First-principles data

Ti11VO24 in Pmm2
functional: r2SCAN meta-GGA
largest local magnetic moment (spin contribution): 0.693 μB

hexagonal WO3 in P6/mmm, +3% uniaxial strain along [1-100]
functional: PET-OMAD-S (machine-learned potential)
strain-induced change in total energy: 14.30 meV atom⁻¹
σ_uniaxial (tensile > 0): 10.10 GPa

PbSnF2Br2 in P4mm
functional: DFT-LDA
calculated energy gap: 1.90 eV

lithium gallium molybdenum oxide (LiGaMo2O8) in P-1
functional: HSE06 hybrid DFT
calculated energy gap: 5.03 eV